DFT results

rutile SnO2, N_O–V_O complex, charge +1, Cs but nearly C2v symmetry, local vibrational mode: the only one | PBEsol at r2SCAN's lattice (remark: its lab check passed, but had no case like this) | harmonic frequency 810 cm⁻¹
gas-phase dissociation Co(C2Me2)(CO)2(NO) → Co(C2Me2)(CO)2 + NO, C2Me2: 2-butyne | r2SCAN-D4//ωB97X-D3(BJ) (remark: not checked against measurements) | bond dissociation energy (BDE) at 0 K 1.69 eV
c-In2O3, Ga_In–Zn_In complex, charge 0, spin 1/2, on the In site with 6 O at a mean 2.18 Å and the In site with 6 O at a mean 2.19 Å, about C1 symmetry, nucleus: Zn with 5 O at 2.00 to 2.30 Å, part of the defect, 2.66 Å from the atom with the most spin | r2SCAN on HSE06 geometries (remark: a lower, rearranged state exists; the isotropic part lacks core polarization) | a_iso(⁶⁷Zn) -18.6 MHz | axial component (A∥ − A_iso)/2 of the ⁶⁷Zn hyperfine tensor 2.09 MHz
(101) surface of α-cristobalite SiO2 bearing 2.4 trimethylsiloxy and 2.4 OH groups per square nanometer, N atom (in a molecule with no bond to the surface; bonded to 2 C and Hf; one of 3 alike) of intact adsorbed HfCp(NMe2)3, adsorbed at an areal density of 0.61/nm² | HSE06 ΔSCF on r2SCAN+rVV10 geometries (remark: not checked against measurements; one of several forms of this termination) | N 1s binding-energy shift relative to gas-phase HfCp(NMe2)3 (N bonded to 2 C and Hf), averaged over 3 atoms of this kind -0.74 eV
atomic Cl on Cl-precovered Ru(0001) (5.9 Cl/nm²), surface cell area 1.02 nm² | rev-vdW-DF2 | Bader net charge Q_ads -0.43 e | adsorption-induced work function change 0.25 eV | maximum harmonic vibrational wavenumber of the adsorbate 260 cm⁻¹
zinc-blende ZnS(110) with one H2S per top-layer Zn, one third dissociated to SH + H, surface Zn atom (bonded to 3 S, and to Cl of the adsorbate; 2.1 Å below the adsorbate-free surface's top heavy atom) beside reacted HfCl4 (turned into Cl4H2HfS (with H2S from the slab, on S and Zn)), adsorbed at an areal density of 0.82/nm² | PBEsol ΔSCF on r2SCAN+rVV10 geometries (remark: its lab check passed, but had no case like this; the surface is metastable, as it has a lower form; other products may be lower) | Zn 2p3/2 core-level shift with respect to the substrate line 0.04 eV
amorphous GaZnO_x (Ga/Zn = 2/1), Ga atom (neighbours O at 1.81, 1.86 and 1.86 Å; H at 1.69 Å; nearest metal Ga at 3.01 Å; 1.69 Å from the defect) at an O vacancy holding one H (charge +1; as H on metal; the missing O was bonded to 3 Ga; nearest metals Ga at 1.8 Å, Ga at 1.9 Å, Ga at 2.8 Å, Ga at 3.5 Å and Ga at 3.7 Å) | LAK ΔSCF on r2SCAN geometries (remark: not checked against measurements; a learned potential made the glass; includes a lasting rearrangement of the glass; without the cell's charged background, about 0.2 eV higher per unit of positive charge) | XPS chemical shift ΔEb of the Ga 2p level relative to its mean in the defect-free film 0.66 eV
second intermediate in the aqueous cleavage of the Si-Si bond of SiF3-Si(SiH3)2GeH3 (a cluster model of SiGe) by OH⁻, 3 further explicit waters, etchant at 1 mol/L, associative path; at this point: adduct | ωB97M-V/SMD//B3LYP-D4 | bond order (Wiberg) of the Si–Si linkage to the departing fragment 0.73 | IAO atomic charge at the Si centre 1.71 e | IAO charge on the leaving Si -0.24 e
product complex for the gas-phase ligand-exchange reaction Pt(CH3)Cl(CO)2 + Al(CH3)3 → Pt(CH3)2(CO)2 + Al(CH3)2Cl, singlet state | ωB97X-D3(BJ) | Pt-Cl bond length (bond that breaks during the reaction) 3.56 angstrom | Mayer bond order of the Pt–Cl bond broken in the reaction 0.04 | Al-C bond length (bond that breaks during the reaction) 3.50 angstrom | Mayer bond order of the Al–C bond broken in the reaction 0.03 | r_Pt–C (bond formed during the reaction) 2.07 angstrom | MBO(Pt–C) for the bond formed during the reaction 0.92
activated complex of the gas-phase reaction in which SiHCl3 silylates MoOF4 to yield MoO(SiCl3)F3 and HF, on the singlet surface | ωB97X-V | distance between the Mo and F atoms of the bond being broken 2.13 angstrom | Mo–F Mayer BO (bond being broken) 0.40 | distance between the H and Si atoms of the bond being broken 1.80 angstrom | H–Si Mayer BO (bond being broken) 0.33 | forming Mo–Si bond length 2.92 angstrom | Mayer bond order (MBO) of the Mo–Si bond being formed 0.53
the aqueous cleavage of the Si-N bond of SiF2-NH in the ring SiF2NH(SiH2NH)2 (a cluster model of silicon nitride) by water (helped by H3PO4), 3 further explicit waters, etchant at 1 mol/L, associative path | ωB97M-V/SMD//B3LYP-D4 (remark: this method missed its lab check; the vibrations don't confirm a saddle) | electronic energy change from the separated reactants to the first transition state (forming the Si-O bond) -30.6 kJ/mol
an adlayer of atomic O on Al-terminated NiAl(100), 1.0 nm² cell | optB88-vdW//rev-vdW-DF2 (remark: not checked against measurements; lies above a mixture of thinner and denser layers in rev-vdW-DF2) | E_form per adsorbate (mean, 4.0 nm⁻², O2(g) reference) -4.29 eV